| formula | case | method | remark | desorption energy E_des of the volatile product [eV] |
|---|---|---|---|---|
| α-cristobalite SiO2(101) with 4.9 single silanols per nm² | etch step (*CH2)(*O)2SiF + HF(g) + HF(g) → (*CH2)(*O)SiF2 + *OH + HF(g) (HF breaking the Si-O back bond, with a second HF as the proton's relay; CH2 in place of one of the site's O neighbours), 1.63 nm² cell | HSE06-D3(BJ)//r2SCAN+rVV10 with a ωB97M-V cluster correction | not checked against measurements; a better way to the gas may need less | 0.50 |